zinc-blende Si₀.₅Ge₀.₅, yttrium atom occupying a silicon lattice site (YSi), an ordered alloy, charge -1, atom: Ge with 3 Si at 2.38 to 2.39 Å and 1 Y at 2.79 Å, 2.8 Å from the defect by HSE06 ΔSCF on r²SCAN geometries (remark: such values missed their lab check; one k-point can split like atoms by about 0.3 eV) => ΔBE(Ge 2p) vs. defect-free bulk -0.88 eV
diamond-cubic Ge, copper interstitial defect (Cuᵢ), at the measured lattice, charge +1, atom: Ge with 4 Ge at 2.45 to 2.49 Å and 1 Cu at 2.53 Å, 2.5 Å from the defect by r²SCAN ΔSCF (remark: such values missed their lab check; one k-point can split like atoms by about 0.3 eV) => ΔBE(Ge 2p) vs. defect-free bulk 0.32 eV, initial-state term of ΔEB(Ge 2p) (defective minus perfect crystal) 0.35 eV, final-state term of the Ge 2p CLS (referenced to the defect-free bulk) -0.03 eV